First-principles data

Compound  Theory  E − E_start [eV]
Si: the Si(001) surface with 1 As, 2 Cl and 2 H added, structure b749a8  Ours   (PBEsol)  -3.25